First-principles data

Compound	Case	Method	Remark	Result
Cl transfer to the surface (WCl₅* → WCl₄* + Cl*) on the Si-terminated (112) slab of tetragonal WSi₂ with a preadsorbed W layer of 18.5 atoms nm⁻²	periodic surface cell of 1.24 square nanometres	rev-vdW-DF2	this method missed its lab check on clean surfaces' barriers; an adsorbed state may be short-lived; it may split as it lands; the layer is metastable; the saddle is mainly another motion than the bond's breaking; further bonds break past the saddle	intrinsic activation energy of the surface step, from the adsorbed reactant 0.12 eV
(OH + H)/AlN(10-10) (1 OH per top Al site, 1 H per top N site)	etch step *Al + *NH2 + HBr(g) → *Al-Br + NH3(g) (HBr turning NH2 into NH3; once the site has reacted with 1 HBr), lateral cell size: 0.93 nm²	rev-vdW-DF2//r2SCAN+rVV10	not checked against measurements; the surface is metastable, as it has a lower form	E(separated products) − E(separated reactants) 0.30 eV
Ga-Zn-O in the amorphous phase (Ga:Zn at. ratio 1:1)	Ga atom (bonded to 4 O at 1.83 to 1.90 Å), pristine, quenched model 7	LAK on r2SCAN geometries	such values missed their lab check; a learned potential made the glass; the sign means little, as η is near 1	⁷¹Ga C_Q 13.3 MHz
corundum (alumina)	Hg substituting for Al, charge +1, spin 1, about C3 symmetry, nucleus: O with 4 Al at 1.84 to 2.01 Å, 4.2 Å from the atom with the most spin, mean of 3 alike	HSE06 hybrid DFT	-	isotropic part of the ¹⁷O hyperfine tensor -3.17 MHz; ¹⁷O anisotropic hfi parameter (A∥ − a)/2 -1.96 MHz; nuclear quadrupole coupling constant of ¹⁷O 2.13 MHz; quadrupolar asymmetry parameter η_Q 0.78; Voronoi spin population of the atom 0.021 electrons; site-projected net spin of s character (PAW sphere) 0.001 electrons
CH₃NH₂ adspecies on the Al termination of NiAl(100)	-	detailed balance with unit sticking on RPBE//rev-vdW-DF2	the same calculation in rev-vdW-DF2 missed its lab check on binding energies	log10(k_d/s⁻¹) for desorption at 200 °C 7.7; log10(k_d/s⁻¹) for desorption at 300 °C 9.2; log10(k_d/s⁻¹) for desorption at 400 °C 10.2
bare anatase-phase TiO₂ (101) substrate	C atom (bonded to H, C and S; one of 2 alike) of intact adsorbed thiophene, coverage 0.86 × 10¹⁴ cm⁻²	HSE06 ΔSCF on r2SCAN+rVV10 geometries	its lab check passed, but had no case like this	C 1s BE (vs. E_vac of the adsorbate-free surface, one-point calibration to experiment) 290.33 eV
4H-silicon carbide	B substituting for Si neighboring Mg substituting for Si, 4H polytype, charge +1, spin 1, on the quasi-cubic site of Si and the quasi-cubic site of Si, about C1 symmetry, nucleus: C with 4 Si at 1.88 to 1.90 Å, 2.93 Å from the atom with the most spin	HSE06 hybrid DFT	-	smallest-magnitude principal value of the ¹³C hyperfine tensor 3.33 MHz; principal ¹³C hyperfine coupling constant of intermediate magnitude 3.44 MHz; ¹³C hyperfine principal value A_zz (largest in magnitude) 12.7 MHz; part of the ¹³C hyperfine constant a_iso due to core-electron spin polarization -3.33 MHz
Ga-Zn-O in the amorphous phase (Ga:Zn at. ratio 1:2)	Ga atom (bonded to 5 O; 3.25 Å from the defect) at an O vacancy holding two H (charge 0; as two H on metals; the missing O was bonded to 4 Zn; nearest metals Zn at 1.6 Å, Zn at 1.8 Å, Zn at 2.3 Å, Zn at 2.6 Å and Zn at 3.4 Å)	r2SCAN meta-GGA	not checked against measurements; a learned potential made the glass; with the core hole its sign may differ	Ga 1s BE shift (initial state only) vs. mean Ga BE of the defect-free film 0.14 eV; defect-induced initial-state shift in the Ga 1s binding energy of the same atom -0.04 eV
3R-molybdenum disulfide	Ir substituting for Mo	r2SCAN+rVV10	-	Bader charge of the Ir atom in charge state +1 0.40 e; Bader charge of the Ir atom in charge state 0 0.42 e
In-Zn-O in the amorphous phase (In:Zn at. ratio 1:2)	Zn atom (bonded to 3 O and 1 H; to 4 O without the defect; 1.69 Å from the defect) at an O vacancy holding one H (charge -1; as H on metal; the missing O was bonded to 4 Zn; nearest metals Zn at 1.8 Å, Zn at 1.8 Å, Zn at 2.0 Å, Zn at 2.1 Å and Zn at 2.9 Å)	r2SCAN meta-GGA	not checked against measurements; a learned potential made the glass; it may ionize in a larger cell; metals trap two of the electrons, and in HSE06 such forms are almost never as stable as charge +1; without the cell's charged background, about 0.2 eV higher per unit of positive charge; with the core hole its sign may differ	Zn 1s BE shift (initial state only) vs. mean Zn BE of the defect-free film 0.73 eV; defect-induced initial-state shift in the Zn 1s binding energy of the same atom 0.61 eV
amorphous HfO₂ surface with an OH density of 6.7 nm⁻²	reaction O-H* + ZrCp(NMe2)3 → O-Zr(C5H5)(NMe2)2* + HNMe2 (first ligand exchange), 1.19 nm² simulation cell	HSE06-D3(BJ)//r2SCAN+rVV10	r2SCAN+rVV10 missed its lab check on barriers; a barrierless path may exist; one patch of a glass that a learned potential made; other bonds change too; the path ends above the lowest product, and the step's own rise may be far lower	overall energy barrier including desorption (largest rise from any state to a later one) 0.45 eV
gaseous ZnEtPh	name: ethyl(phenyl)zinc	G0W0@ωB97X-D3(BJ)//ωB97X-D3(BJ)	-	binding energy of occupied level 1, counted from the highest, with levels of like energy grouped 9.0 eV